Fm-3m Li2Te(111) on Pnma PbBr2(001)
functional: r2SCAN+rVV10
work of separation: 0.439 J/m²
shortest distance across: 2.48 Å
interface dipole: -0.269 eV

argon(100) [Fm-3m]/lithium chloride (100) [Fm-3m] interface
functional: r2SCAN+rVV10
work of separation: 0.108 J/m²
shortest distance across: 3.73 Å
interface dipole: -0.0475 eV